DFT results

Hf$_{7}$ZrN$_{6}$ (Pm, monoclinic) was studied in GGA-PBEsol, where its DOS near E$_{F}$ (about ±0.4 eV) equals 0.353 states/eV per atom.